MACE-MPA-0 (machine-learned potential) gives Ba3EuO4 (space group Pm-3m) (remark: doubtful: the cell and its end members may not have kept one structure) an excess enthalpy over a mechanical mixture of Fm-3m EuO and Fm-3m BaO of 63.40 meV atom⁻¹.